Si(111) capped by a monolayer of H, one on each topmost Si, etch step (*Si)SiH2F + HF(g) → *SiH + SiH2F2(g) (HF breaking the last Si-Si back bond), 1.15 nm² surface cell / transition-state theory on rev-vdW-DF2//r2SCAN+rVV10 (remark: r2SCAN+rVV10 missed its lab check on barriers) / log10 of the rate per empty site in s⁻¹ for gas-phase reactant at 1 Torr crossing the barrier at 25 °C: -14.4 / log10 of the rate per empty site in s⁻¹ for gas-phase reactant at 1 Torr crossing the barrier at 250 °C: -7.2 / log10 of the rate per empty site in s⁻¹ for gas-phase reactant at 1 Torr crossing the barrier at 600 °C: -3.2 / log10 of the surface reaction rate constant in s⁻¹ at 25 °C, from the adsorbed state: -9.0 / log10 of the surface reaction rate constant in s⁻¹ at 250 °C, from the adsorbed state: -0.2
otherwise H-covered 4H-SiC(0001) with bilayer steps, reaction C2H4(g) → C2H4* (addition to dangling bonds; one C atom bonds to the bare site) at a bare C atom at a step's edge, a neighbouring C bears H, 2.62 nm² cell / transition-state theory on ωB97M-V//r2SCAN+rVV10 with a CCSD(T) cluster correction (remark: r2SCAN+rVV10 missed its lab check on barriers) / base-10 logarithm of the per-site rate (s⁻¹, per free site) of barrier crossing from the gas at 1 Torr and 1100 °C: 1.6 / base-10 logarithm of the per-site rate (s⁻¹, per free site) of barrier crossing from the gas at 1 Torr and 1350 °C: 1.8 / base-10 logarithm of the per-site rate (s⁻¹, per free site) of barrier crossing from the gas at 1 Torr and 1600 °C: 2.0
Si0.5Ge0.5(100) with coadsorbed OH (on every dimer Si) and H (on every dimer Ge) in an alternating-side pattern along the row, etch step (*Ge)(*GeH)(*Si)Si(OH) + H2O(g) → (*Ge)(*GeH)Si(OH)2 + *SiH (H2O breaking the Si-Si back bond), 1.22 nm² surface cell, reaction at Si breaking its 2.36 Å bond, initial-state bond distances 1.66 Å (O), 2.36 Å (Si), 2.40 Å (Ge) and 2.47 Å (Ge) / transition-state theory on HSE06-D3(BJ)//r2SCAN+rVV10 with a ωB97M-V cluster correction (remark: r2SCAN+rVV10 missed its lab check on barriers; one random arrangement of the alloy) / log10 reaction rate (s⁻¹ per free site, from gas, 1 Torr, 25 °C): -17.0 / log10 reaction rate (s⁻¹ per free site, from gas, 1 Torr, 250 °C): -9.1 / log10 reaction rate (s⁻¹ per free site, from gas, 1 Torr, 600 °C): -4.7 / log10 k (k in s⁻¹, reaction from the adsorbed state, 25 °C): -15.8 / log10 k (k in s⁻¹, reaction from the adsorbed state, 250 °C): -3.8 / log10 k (k in s⁻¹, reaction from the adsorbed state, 600 °C): 2.6
α-cristobalite SiO2(101) with 4.9 single silanols per nm², etch step (*O)2SiF2 + CHF3(g) → (*O)SiF3 + *OCHF2 (CHF3 breaking the Si-O back bond; once the site has reacted with 1 HF), 1.63 nm² cell / transition-state theory on HSE06-D3(BJ)//r2SCAN+rVV10 with a CCSD(T) cluster correction (remark: r2SCAN+rVV10 missed its lab check on barriers) / log10 reaction rate (s⁻¹ per free site, from gas, 1 Torr, 25 °C): -40.2 / log10 reaction rate (s⁻¹ per free site, from gas, 1 Torr, 250 °C): -22.4 / log10 reaction rate (s⁻¹ per free site, from gas, 1 Torr, 600 °C): -12.7 / log10 k (k in s⁻¹, reaction from the adsorbed state, 25 °C): -32.9 / log10 k (k in s⁻¹, reaction from the adsorbed state, 250 °C): -13.8
β-Si3N4(0001) with 6.0 NH2 and 6.0 NH per nm², reaction N-H* + SiHCl3 → N-SiCl3* + H2 (first ligand exchange), 1.50 nm² cell / transition-state theory on r2SCAN+rVV10 (remark: this method missed its lab check on barriers) / log10 reaction rate (s⁻¹ per free site, from the gas, 1 Torr, 100 °C): -7.7 / log10 reaction rate (s⁻¹ per free site, from the gas, 1 Torr, 200 °C): -6.0 / log10 reaction rate (s⁻¹ per free site, from the gas, 1 Torr, 300 °C): -4.9 / log10 reaction rate (s⁻¹ per free site, from the gas, 1 Torr, 400 °C): -4.1 / base-10 logarithm of the forward reaction rate constant (s⁻¹) from the adsorbed complex at 100 °C: -3.8 / base-10 logarithm of the forward reaction rate constant (s⁻¹) from the adsorbed complex at 200 °C: -0.5
aminated monoclinic HfO2(001), with 3.8 bridging NH2 and 3.8 bridging OH per nm², etch step *Hf + *OH + HI(g) → *Hf-I + H2O(g) (HI turning OH into H2O), 1.06 nm² surface cell / transition-state theory on r2SCAN+rVV10 (remark: not checked against measurements; the products lie above the transition state; the surface is metastable, as it has a lower form) / log10 of the rate per empty site in s⁻¹ for gas-phase reactant at 1 Torr crossing the barrier at 250 °C: 4.6 / log10 of the rate per empty site in s⁻¹ for gas-phase reactant at 1 Torr crossing the barrier at 600 °C: 3.8 / log10 of the surface reaction rate constant in s⁻¹ at 25 °C, from the adsorbed state: 11.4 / log10 of the surface reaction rate constant in s⁻¹ at 250 °C, from the adsorbed state: 11.7 / log10 of the surface reaction rate constant in s⁻¹ at 600 °C, from the adsorbed state: 11.8
clean Ge(001)-(2×1) under +1.5% biaxial strain, reaction Ge2H6(g) → GeH3* + GeH3* (dissociative adsorption; the two halves go to the two atoms of one dimer) at whichever two nearby dimer atoms give the lowest path (bare Ge and bare Ge), 2.64 nm² surface cell / transition-state theory on rev-vdW-DF2//r2SCAN+rVV10 (remark: r2SCAN+rVV10 missed its lab check on barriers; a lower path may exist) / base-10 logarithm of the per-site rate (s⁻¹, per free site) of barrier crossing from the gas at 1 Torr and 300 °C: -0.2 / base-10 logarithm of the per-site rate (s⁻¹, per free site) of barrier crossing from the gas at 1 Torr and 400 °C: 0.1 / base-10 logarithm of the per-site rate (s⁻¹, per free site) of barrier crossing from the gas at 1 Torr and 500 °C: 0.4 / log10 of the surface reaction rate constant in s⁻¹, starting from the adsorbed state, at 300 °C: 6.7 / log10 of the surface reaction rate constant in s⁻¹, starting from the adsorbed state, at 400 °C: 7.6 / log10 of the surface reaction rate constant in s⁻¹, starting from the adsorbed state, at 500 °C: 8.3